## CsAgPo (space group No. 129)
PBEsol+D3(BJ)-ATM+SOC results
theoretical band-gap energy: 0.00 eV

## CaCl2 (space group No. 225)
TASK results
theoretical band-gap energy: 6.83 eV
experiment: CaCl2 (Pnnm): band gap = 10.5 eV (single crystal, XPS and quantum yield)

## Rb2CaThO4 (space group P2/m), +3.6% biaxial strain in the (010) plane
HISS results
theoretical band-gap energy: 4.99 eV

## Rh3Pt6Zn2Cd (space group No. 12)
HSEsol results
theoretical band-gap energy: 0.00 eV

## HfSiC2 (space group No. 26), -3.6% biaxial strain in the (001) plane, other dimensions held
DFT-HSE06 results
theoretical band-gap energy: 0.83 eV

## AlSnO3 (space group P-31m), on the lattice of AlGeO3
DFT-HSE06 results
theoretical band-gap energy: 4.24 eV

## Bi2GeO5 (space group No. 36)
DFT-HSE06 results
theoretical band-gap energy: 3.76 eV
experiment: Bi2GeO5 (orthorhombic, Cmc21): optical gap = 3.35 eV (powder, nanostructure, from absorption edge near 370 nm, nanosheet microflowers, UV-vis diffuse reflectance)

## BaAg2InSn (space group No. 44)
DFT-HSE06 results
theoretical band-gap energy: 0.00 eV

## pyrite-type ZnS2
DFT-HSE06 results
theoretical band-gap energy: 2.53 eV
experiment: band gap = 2.7 eV

## V2FePd5 (space group No. 139), on the lattice of Co2FePd5
HSEsol results
theoretical band-gap energy: 0.00 eV

## ZrZnIn (space group P63/mmc)
DFT-HSE06 results
theoretical band-gap energy: 0.00 eV

## ordered RbLiTe0.5Se0.5 (space group No. 74), +1% uniaxial strain along [001]
mBEEF results
theoretical band-gap energy: 3.06 eV

## CaSc2ZrO6 (space group No. 146), +3.6% shear strain between [11-20] and [0001]
GLLB-SC results
theoretical band-gap energy: 7.61 eV

## ordered Ga1.5Al0.5NP (space group No. 156)
DFT (LDA) results
theoretical band-gap energy: 0.00 eV

## Co2Si (space group No. 225), +1% biaxial strain in the (001) plane
DFT-HSE06 results
theoretical band-gap energy: 0.00 eV
experiment: unstrained Co2Si (Pnma): band gap = 0 eV (metallic, no gap)

## Ta3W2Mo (space group Cmm2)
TM results
theoretical band-gap energy: 0.00 eV